First-principles data

tetragonal Rb2SnTe5 [I4/mcm] by r²SCAN+rVV10 => basal-plane hole effective mass 1.8 m_e, effective hole mass along the crystallographic c axis 0.42 m_e
trigonal O6PaSiV [P312] by r²SCAN => basal-plane hole effective mass 11 m_e, effective hole mass along the crystallographic c axis 16 m_e
trigonal CsDyI6Pb [P312] by r²SCAN+rVV10 => basal-plane hole effective mass 3.5 m_e, effective hole mass along the crystallographic c axis 5.2 m_e
monoclinic Cu3S8Ta2Tl3 [C2] by r²SCAN+rVV10 => m_h* along b 0.97 m_e, hole eff. mass (19° from bc-plane normal) 3.2 m_e, hole effective mass at 19 degrees from the crystallographic c direction 4.2 m_e
monoclinic CuF7FeNa2 [Cc] by r²SCAN+U => m_h* along b 3.1 m_e
trigonal Cl6HfLi2 [P-31c] by r²SCAN+rVV10 => basal-plane hole effective mass 4.8 m_e, effective hole mass along the crystallographic c axis 0.74 m_e
rhombohedral CdSe [R3m] by r²SCAN+rVV10 => basal-plane hole effective mass 0.96 m_e, effective hole mass along the crystallographic c axis 1.2 m_e [experiment: CdSe (P63mc): hole mass 0.45 m_e (in the basal plane); CdSe (hexagonal (C6v), P63mc): hole mass 1.1 m_e (single crystal, along c, A band)]
CuPtRhS4 [Imma] by r²SCAN => hole effective mass along the a axis 1.3 m_e, m_h* along b 2.9 m_e, effective hole mass along the crystallographic c axis 3.2 m_e